Computed values

r2SCAN predicts that rhombohedral KPb12MoS14 (R-3) has an energy of formation of -0.69 eV/atom.
r2SCAN gives monoclinic La5Se7 (C2/m) an energy of formation of -2.31 eV/atom.
r2SCAN predicts that hexagonal Sc3Hf2In3 (P63/mcm) has an energy of formation of -0.34 eV/atom.
r2SCAN gives monoclinic Sr3LuHfO5N (Cc) an energy of formation of -3.00 eV/atom.
r2SCAN gives Li17In21O40 (Cm) an energy of formation of -1.91 eV/atom.
r2SCAN predicts that hexagonal LaPt3Al2 (P6/mmm) has an energy of formation of -1.19 eV/atom.
r2SCAN gives monoclinic LiCdZnGaO4 (Pc) an energy of formation of -1.81 eV/atom.
HSE06 gives monoclinic Cu2SiSe3 (Cc) an energy of formation of -0.43 eV/atom.
r2SCAN+U predicts that Y3Fe3Sc2O12 garnet has an energy of formation of -3.13 eV/atom.
HSE06+D3 predicts that rhombohedral ordered ScGa0.5Al0.5S3 (R3m) has an energy of formation of -1.59 eV/atom.
r2SCAN predicts that orthorhombic Li2Cu2SiTe3Se (Pnma) has an energy of formation of -0.52 eV/atom.
r2SCAN gives monoclinic SrHf12S8 (P2/m) an energy of formation of -1.32 eV/atom.
r2SCAN gives Lu3AlO6 (Cmc21) an energy of formation of -3.71 eV/atom.
r2SCAN gives orthorhombic K2AuAs (Cmcm) an energy of formation of -0.63 eV/atom.
r2SCAN gives hexagonal HfNiSb (P63/mmc) (NM calculation) an energy of formation of -0.56 eV/atom.
HSE06 predicts that orthorhombic NaAg2Al3F12 (Cmcm) has an energy of formation of -3.07 eV/atom.
r2SCAN+U predicts that rhombohedral WPoO6 (R-3) has an energy of formation of -1.33 eV/atom.
HSEsol predicts that monoclinic Cu12Hg6Sn5SiTe24 (C2) has an energy of formation of -0.25 eV/atom.
r2SCAN predicts that rhombohedral Y2Zr5N8 (R-3m) has an energy of formation of -1.82 eV/atom.
r2SCAN+rVV10 predicts that hexagonal Te2Se (P63mc) has an energy of formation of 0.04 eV/atom.
r2SCAN gives rhombohedral NdInO3 (R3c) an energy of formation of -2.71 eV/atom.
vdW-DF-cx predicts that orthorhombic SiSe (Cmc21) has an energy of formation of -0.26 eV/atom.
r2SCAN predicts that monoclinic SnIrBr5 (P21/c) (NM calculation) has an energy of formation of -0.60 eV/atom.
r2SCAN+rVV10 gives monoclinic Tl3ScIn2Se6 (C2/m) an energy of formation of -0.91 eV/atom.
r2SCAN predicts that YZr4N4 (I4/m) has an energy of formation of -1.74 eV/atom.
r2SCAN gives tetragonal KGd2H2S2 (I4/mmm) an energy of formation of -1.45 eV/atom.
r2SCAN predicts that NiAs-type NbS (P63/mmc) has an energy of formation of -1.07 eV/atom.
r2SCAN+D4 gives hexagonal YCl2 (P63/mmc) an energy of formation of -2.40 eV/atom.
r2SCAN predicts that EuRhGaGe (Pnma) has an energy of formation of -0.72 eV/atom.
r2SCAN+rVV10 predicts that orthorhombic KSc3O5 (Pnma) has an energy of formation of -3.52 eV/atom.
r2SCAN predicts that orthorhombic Zr8Ga3Ge11AsTe (Amm2) has an energy of formation of -0.68 eV/atom.
r2SCAN+rVV10 predicts that rhombohedral K5Bi6Te12 (R-3m) has an energy of formation of -0.63 eV/atom.